Calculated properties

1. NaAgAsCl6 [C2]: r²SCAN heat of formation -0.94 eV/atom
2. W5Ag [Cmmm]: MACE-MPA-0 (machine-learned potential) heat of formation 0.42 eV/atom
3. AlB2-type YSi2, +1.2% uniaxial strain along [1-100]: SevenNet-0 (machine-learned potential) ΔE vs. the undeformed cell -0.161 meV atom⁻¹, applied uniaxial stress (σ > 0 for tension) -0.205 GPa
4. HfMoSi [Fmmm]: GGA-PBEsol (remark: without LO-TO splitting) highest-frequency Γ mode without LO–TO splitting 432 cm⁻¹
5. Y2LaGaN [P4/mmm]: PET-MAD-S 1.6 (machine-learned potential) frequency of the lowest Γ-point optical mode (negative values denote imaginary frequencies) 57.95 cm⁻¹
6. GeC [P-6m2], -2% biaxial strain in the (0001) plane: GFN1-xTB (tight binding) (remark: without LO-TO splitting) highest-frequency Γ mode without LO–TO splitting 923 cm⁻¹
7. Ti4ZnPd [Cmmm]: r²SCAN (remark: doubtful: the average over energy may be far from the value at the Fermi level itself, and can even change the other way) density of states within about 0.2 eV of the Fermi energy 0.540 states/eV per atom
8. CsVOBr3Cl [P1]: r2SCAN+rVV10 frequency of the lowest Γ-point optical mode (negative values denote imaginary frequencies) 54.09 cm⁻¹
9. Zr3Ti3Te4 [Amm2]: optB88-vdW density of states within about 0.4 eV of the Fermi energy 0.808 states/eV per atom
10. KMgCuSe2 [P2/c], at 2 GPa: r²SCAN static k value 9.6
11. AuAgF6 [P312]: HSE (remark: doubtful: it includes the strain energy of another functional's geometry) heat of formation -0.99 eV/atom
12. NiZrF6 [Fm-3m], +1.5% biaxial strain in the (001) plane, other dimensions held: AM05 largest atomic spin magnetic moment 1.712 μB, ΔE vs. the undeformed cell 5.232 meV atom⁻¹, mean in-plane stress σ∥ (positive = tensile) 3.244 GPa